Compound, Method, Remark, Bond dissociation energy at 0 K [eV]
ReOF5 → ReOF4 + F (gas phase), ωB97M-V//ωB97X-D3(BJ), not checked against measurements, 2.58